Mg4ZnSe5 (R-3m)
functional: DFT-LDA
directionally averaged hole effective mass (harmonic mean): 0.599 m₀